Within r²SCAN+rVV10, the reaction RuO4 → RuO3* + O* at a full inhibitor layer of benzotriazole (bound by benzotriazole → C6H4N3* + ½ H2; 4.7 per nm²), less one molecule per cell, on bare (111) face of copper (1.48 nm² cell) (remark: not checked against measurements; the inhibitors move aside, over an unknown barrier) is found to have an energy change of reaction from isolated reactants to adsorbed products of -2.38 eV. the gas-phase ion-pair formation e⁻ + TiMeCl3 → TiMeCl2⁺ + Cl⁻ + e⁻ was studied in B2GP-PLYP-D3(BJ)//ωB97X-D3(BJ) (remark: not checked against measurements), where its thermochemical reaction threshold ΔE(0 K) equals 8.98 eV. An N atom (in C6H18HfN3; bonded to 2 C and Hf, and to Hf of the surface; one of 2 alike) of the adsorbed product of the step Hf(NMe2)4 → Hf(NMe2)3* + NMe2* on HfO2(-111) (monoclinic, clean surface) (coverage 0.76 per nm²) was studied in r²SCAN ΔSCF on r²SCAN+rVV10 geometries (remark: not checked against measurements; the product may have lower forms), where its core-level shift (CLS) of N 1s referenced to the N atom with 2 C and one Hf as nearest neighbors in an isolated Hf(NMe2)4 molecule equals 0.31 eV, its nitrogen 1s chemical shift (initial-state part, relative to nitrogen bonded to 2 C and Hf in TDMAH vapour) equals 1.30 eV and its final-state (FS) term of the N 1s CLS vs. N coordinated by 2 C and Hf in a free TDMAH molecule equals -0.99 eV. the gas-phase ion-pair formation e⁻ + SiH3(dmae) → SiH2(dmae)⁺ + H⁻ + e⁻ (dmae: 2-dimethylaminoethoxo) was studied in PBE0-D3(BJ)//ωB97X-D3(BJ) (remark: not checked against measurements), where its thermochemical reaction threshold ΔE(0 K) equals 7.55 eV. nickel monosilicide (NiSi) in Pnma, #62 (MnP-type structure, axes b < a < c, in shear on (010) along [100], other stresses relaxed) was studied in r²SCAN, where its volume strain ε_V under 1.4% applied shear strain equals 0.0 %, its volume strain ε_V under 3.5% applied shear strain equals 0.1 %, its volume strain ε_V under 7% applied shear strain equals 0.4 %, its volume strain ε_V under 10.5% applied shear strain equals 0.9 %, its volume strain ε_V under 14% applied shear strain equals 1.5 % and its volume strain ε_V under 15.2% applied shear strain equals 1.6 %. Within ωB97M-V//ωB97X-D3(BJ), the gas-phase dissociative ionization e⁻ + c-C4F8O → C4F7O⁺ (SMILES F[C]1OC(F)(F)C(F)(F)C1(F)F) + F + 2 e⁻ (parent molecule: octafluorotetrahydrofuran) is found to have a thermochemical reaction threshold ΔE(0 K) of 13.41 eV. Within r²SCAN+rVV10, atomic N adsorbed on Si(111), with one Cl on each top Si atom (coverage 0.87 per nm²) (remark: a bond of the surface opens) is found to have a shortest N_ads–Si_surf bond distance of 1.71 Å. Within RPBE//rev-vdW-DF2, the reaction Al(N(CH3)2)2(Cp)* → Al(N(CH3)2)2* + (Cp)* on Al-terminated RuAl(100) (remark: this method puts whole depositions too far uphill) is found to have an energy of reaction with all species adsorbed separately of -0.29 eV. An In atom (bonded to 6 O at 2.11 to 2.40 Å) in a-In-Zn-O (cation ratio In:Zn = 1:3) (defect-free, quenched sample 2) was studied in LAK on r²SCAN geometries (remark: such values missed their lab check, which had only other elements; a learned potential made the glass), where its ¹¹⁵In nuclear quadrupole coupling constant (C_Q) equals -198 MHz. Within r²SCAN, a Ge3≡Ge• dangling bond near the GeO2/Ge(001) interface (1.5 Å into the Ge from interface 2, total charge 0, reaction: Ge-H → bare Ge + H in a nearby bond) (remark: one path at one site in one model; may include a change elsewhere in the stack; more than one step, with one saddle converged; the products have a lower arrangement; not checked against measurements) is found to have a barrier height for the reverse reaction of 0.49 eV. Within LC-ωPBE-D3(BJ)/SMD//B3LYP-D4, the wet-etch step in which HF in water breaks the Si-Ge bond of the SiGe cluster model Si(SiH3)2(OH)-GeH3 (3 further explicit waters, etchant at 1 mol/L, associative path) (remark: this method missed its lab check; in ωB97M-V/SMD it lies below a neighboring minimum, so is no barrier from that side) is found to have a ΔG(TS3, 2 H transfers) vs. separated reactants at 25 °C of 74.4 kJ mol⁻¹. Y_Cu in cuprite red copper oxide (with the pure elements as reservoirs) was studied in HSE (remark: a hybrid suits this metal reservoir poorly; not checked against measurements), where its formation energy ΔE_f with the Fermi level at the center of the bandgap equals -2.57 eV, its energetically most favorable charge state, Fermi level halfway between VBM and CBM equals 2 e, its E_f(q = +2, E_F = E_VBM) equals -4.61 eV and its E_f(q = +1, E_F = E_VBM) equals -3.35 eV.